First-principles data

## bare wurtzite ZnO(10-10), surface Zn atom (bonded to 3 O, and to N of the adsorbate; 0.1 Å above the adsorbate-free surface's top heavy atom) beside the adsorbed product of the step SiH3* → SiH2* + H* (earlier: SiH3(NiPr2) dissociates at its bond to NiPr2), coverage 0.75 per nm²
HSE06 ΔSCF on r2SCAN+rVV10 geometries results
remark: its lab check passed, but had no case like this; its calibration, in a metal, may not carry over; the product may have lower forms
Zn 2p3/2 binding energy (referenced to the vacuum level of the adsorbate-free surface, calibrated to one measured line): 1026.00 eV